crystal  symmetry  case  functional  remark  result
CHC(CF3)O* → CC(CF3)O* + H* on Rh(100)  -  -  r²SCAN+rVV10//rev-vdW-DF2  the same calculation in rev-vdW-DF2 missed its lab check  intrinsic activation energy of the surface step, from the adsorbed reactant 0.91 eV
decomposition of surface-bound Si2Cl6 to surface-bound SiCl2SiCl3 and Cl on Si-terminated NbSi2(10-12) bearing an Cl precoverage of 7.8 per nm²  -  periodic surface cell of 1.53 square nanometres  harmonic transition-state theory on rev-vdW-DF2  this method missed its lab check on clean surfaces' barriers; the surface itself rearranges; counts from the reactant's rearranged layer; only an estimate, as no saddle converged; may be too fast, as any rise to the separated fragments isn't counted  log10 of the reactive uptake coefficient at 300 °C, excluding site blocking by the layer -21.4
H-terminated Si(100)-(2×1) (one H per dimer atom)  -  band of the bend of CH bonded to two C and Hf (mixed with the C-C stretch of CH bonded to two C and Hf; the 3rd highest in wavenumber of 6 such; 6 modes per cell) at the reacting site after the step Si-H* + Hf(MeCp)2Me(OMe) → Si-Hf(MeCp)2(OMe)* + CH4, slab model with a cell area of 1.2 nm²  rev-vdW-DF2  not checked against measurements; the product may have lower forms  IR band intensity per simulation cell (electric field along the surface normal) 5.0 km/mol
amorphous indium-zinc oxide (1:5 In:Zn)  -  O atom (bonded to 4 Zn; 3.56 Å from the defect) at an O vacancy (charge 0; the missing O was bonded to 1 In and 3 Zn; nearest metals Zn at 1.5 Å, Zn at 2.0 Å, Zn at 2.4 Å, In at 2.5 Å and Zn at 3.1 Å)  HSE06 on r²SCAN geometries  such values missed their lab check; a learned potential made the glass  C_Q(¹⁷O) -1.68 MHz
fluorinated rutile GeO2(110), with 5.6 terminal F and 5.6 bridging F per nm², after replacing 1.9 O per nm² by 2 F each  -  1.07 nm² cell  rev-vdW-DF2//r²SCAN+rVV10  a rebuilt layer, which a real surface needn't reach; sensitive to the slab's thickness  ΔE_vac vs. the unmodified surface (referenced to the potential deep in the slab) 0.05 eV
Co_1 on Ag(110)  -  -  transition-state theory on RPBE with r²SCAN+rVV10's prefactor  the same calculation in r2SCAN+rVV10 missed its lab check on barriers; the adatom is metastable, as it's lower once it enters or rearranges the surface  hopping rate per path in the easiest direction at 25 °C 5.9e+07 s⁻¹; hopping rate per path in the easiest direction at 100 °C 5e+08 s⁻¹; hopping rate per path in the easiest direction at 250 °C 5.7e+09 s⁻¹; hopping rate per path in the easiest direction at 400 °C 2.2e+10 s⁻¹
Mo3Si  Pm-3n, no. 223  gallium diffusion by exchange with a vacancy, substitutional on the Mo site, paired with V_Mo  RPBE on r²SCAN geometries  not checked against measurements; an upper bound; activation energies built on it missed their lab check  migration energy for three-dimensional diffusion 2.27 eV; highest transition-state energy among the impurity hops, referenced to the ground-state impurity–vacancy complex 0.95 eV
amorphous indium-gallium oxide (1:2 In:Ga)  -  O atom (neighbours Ga at 1.85 Å (which has 4 O), In at 2.08 Å (5 O), In at 2.19 Å (6 O); 2.56 Å from the defect) at interstitial H (charge -1; as H on metal; nearest metals Ga at 1.5 Å, Ga at 2.8 Å, Ga at 3.0 Å, Ga at 3.3 Å and In at 3.4 Å)  HSE06 ΔSCF on r²SCAN geometries  not checked against measurements; a learned potential made the glass; usually not the lowest form at this charge; without the cell's charged background, about 0.2 eV higher per unit of positive charge  O 1s core-level shift (CLS) from the mean O binding energy in the pristine film -0.55 eV